## dried amorphous SiO$_2$ with 1.4 × 10¹⁴ free OH/cm² and strained, exposed surface Si, reaction SiH3Me → SiCH5* + H* (SiH3Me = methylsilane), surface cell area 1.45 nm², p = 10 Pa
transition-state theory on optB88-vdW//r2SCAN+rVV10 results
remark: r2SCAN+rVV10 missed its lab check on sticking probabilities; one patch of a glass that a learned potential made; the product can fall back, so it assumes a further step that takes 1 s; the slab has a lower form; with estimated vibrations
log10 of the site-normalised net rate (s⁻¹) at 150 °C, parallel reactions not considered: 0.3
log10 of the site-normalised net rate (s⁻¹) at 250 °C, parallel reactions not considered: 0.3
log10 of the site-normalised net rate (s⁻¹) at 350 °C, parallel reactions not considered: -0.9
log10 of the site-normalised net rate (s⁻¹) at 450 °C, parallel reactions not considered: -2.5